TaIr3Al2 (P4/mmm, no. 123) was studied in optPBE-vdW, where its lowest optical phonon at the zone centre (negative if imaginary) equals 84.11 cm⁻¹.

Within hybrid DFT (HSE06), CdCuOS (P4/nmm) (remark: doubtful: it relaxed to a cell whose proportions differ from the given one's by over 8%) is found to have a lowest optical phonon at the zone centre (negative if imaginary) of 15.94 cm⁻¹.

Within PET-OMat-S (machine-learned potential), TaZr2TiN4 (Pmm2, no. 25) is found to have a lowest optical phonon at the zone centre (negative if imaginary) of 72.88 cm⁻¹.

Within HSE06+D3, H (I4/mmm, no. 139) (P = 2 GPa) is found to have a lowest optical phonon at the zone centre (negative if imaginary) of 264.0 cm⁻¹.